Simulation summary

Calculations on amorphous Ge47Se53 with r²SCAN with HSE06's shift (remark: a learned potential made the glass; this method failed a lab check: Tauc gap, between like materials) yield a calculated Tauc gap of 0.990 eV.
With r2SCAN, we obtain for amorphous Ge34Ga24Se22Te20 (remark: a learned potential made the glass) a static dielectric constant of 17.9.
With r²SCAN+rVV10, we obtain for amorphous 33.3B2O3–66.7SiO2 (mol%) (remark: a learned potential made the glass) a density of 2.016 g/cm³, a Young's modulus of 35.5 GPa, a mean coordination of the cations of 3.50, a mean bond length of 1.511 Å and a formation energy of -2.74 eV/atom.
Calculations on amorphous Ta55Bi31Ti14 oxide with r²SCAN+rVV10 (remark: a learned potential made the glass) yield a density of 7.657 g/cm³, a Young's modulus of 78.6 GPa, a mean coordination of the cations of 5.71, a mean bond length of 2.078 Å and a formation energy of -2.66 eV/atom.